hafnium tantalum niobium nitride HfTaNb4N6 (space group Pm), neutral V_N (next to 1 Hf, 3 Nb and 2 Ta), supercell size: 24 atoms | r2SCAN+SOC | density of states within about 0.4 eV of the Fermi level 0.284 states/eV per atom
tantalum tungsten telluride TaWTe4 (space group P-6m2), with -3% equibiaxial strain applied parallel to (0001) | DFT (LDA) (remark: doubtful) | density of states within about 0.4 eV of the Fermi level 0.476 states/eV per atom
Y-Cu compound YCu (space group Pm-3m), La_Y, 12.5% La-doped | DFT-PBEsol | density of states within about 0.4 eV of the Fermi level 0.747 states/eV per atom
titanium tungsten hafnium silicide TiW2HfSi4 (space group Pmm2), Ge_Si (next to 2 Hf, 6 Si, 1 Ti and 3 W), 25% Ge-doped | LAK (remark: doubtful: the cells may differ in a second way, such as a distortion that only some of them made, so their differences needn't come from the stated change) | density of states within about 0.4 eV of the Fermi level 0.459 states/eV per atom
Ti4CN3 (space group Cmmm), neutral C_N (site 1 of 2), supercell size: 32 atoms | DFT (r2SCAN) | density of states within about 0.4 eV of the Fermi level 0.341 states/eV per atom
MoReS2Te2 (space group Imm2), Sb_S (next to 2 Mo and 1 Re), 6.25% Sb-doped | DFT (r2SCAN) | density of states within about 0.4 eV of the Fermi level 0.406 states/eV per atom
D022 vanadium trialuminide, In_Al (site 1 of 2), on 1 of 27 sublattice sites | r2SCAN+SOC | density of states within about 0.4 eV of the Fermi level 0.210 states/eV per atom
PtSTe (space group P-3m1) | r2SCAN+D3(BJ)-ATM | density of states within about 0.4 eV of the Fermi level 0.393 states/eV per atom
tantalum tungsten molybdenum carbide TaW2Mo2C5 (space group P3m1), neutral H_i, supercell size: 40 atoms | DFT (r2SCAN) | density of states within about 0.4 eV of the Fermi level 0.254 states/eV per atom
Pd2Te2SeS (space group P3m1) | DFT (LDA) | density of states within about 0.4 eV of the Fermi level 0.465 states/eV per atom
Ta2Nb3CN4 (space group P3m1), O_C, on 1 of 4 sublattice sites | DFT-PBEsol (remark: doubtful) | density of states within about 0.4 eV of the Fermi level 0.209 states/eV per atom
Pd-Al compound Pd2Al3 (space group C2/m), Au_Pd, -1.5% biaxial strain in the (11-20) plane, 1/12 doping | DFT (r2SCAN) | density of states within about 0.4 eV of the Fermi level 0.221 states/eV per atom
Pd6SiGe2 (space group P-6) | DFT-PBE | density of states within about 0.4 eV of the Fermi level 0.226 states/eV per atom
Ta5NbN3 (space group Cm), neutral Ta interstitial, 27-atom cell | DFT (LDA) | density of states within about 0.4 eV of the Fermi level 0.433 states/eV per atom
ordered Si0.5Sn0.5 (space group P1), neutral V_Sn (site 3 of 4), supercell size: 32 atoms | DFT-PBE | density of states within about 0.4 eV of the Fermi level 0.190 states/eV per atom
CoNi3Si8 (space group Pmmm) | DFT-PBE (remark: doubtful) | density of states within about 0.4 eV of the Fermi level 0.190 states/eV per atom
Ta-Ru-Co-Al compound TaRuCoAl (space group P4mm), Au_Ru, on 1 of 8 sublattice sites | r2SCAN+rVV10 | density of states within about 0.4 eV of the Fermi level 0.589 states/eV per atom
Re3As2S3 (space group P-62m), neutral As_Re, supercell size: 24 atoms | DFT-PBEsol | density of states within about 0.4 eV of the Fermi level 0.567 states/eV per atom
AuAg3 (space group P-6m2), neutral Au vacancy, 36-atom cell | DFT-PBE | density of states within about 0.4 eV of the Fermi level 0.298 states/eV per atom
Y-Co-Ga compound YCoGa5 (space group P4/mmm), neutral H_i, supercell size: 28 atoms | DFT-PBE | density of states within about 0.4 eV of the Fermi level 0.346 states/eV per atom
ruthenium iridium oxide RuIr3O8 (space group Cmmm) | DFT-PBE | density of states within about 0.4 eV of the Fermi level 0.493 states/eV per atom
fluorite-type PtSn2 (space group Fm-3m) | DFT (r2SCAN) | density of states within about 0.4 eV of the Fermi level 0.301 states/eV per atom
NbW3 (space group Fm-3m) | AM05 | density of states within about 0.4 eV of the Fermi level 0.396 states/eV per atom | shear modulus (Hill average) 129.0 GPa | Young's modulus (Hill average) 337.2 GPa | highest zone-centre vibration of the computed cell 249.1 cm⁻¹ | energy of mixing from Nb and W in the Im-3m structure -71.53 meV/atom | Poisson's ratio (Hill average) 0.307
Ru-Co compound RuCo6 (space group C2/m) | DFT (LDA) | density of states within about 0.4 eV of the Fermi level 1.650 states/eV per atom | spin polarisation near the Fermi level -10.95 % | largest spin moment on one atom 1.318 μB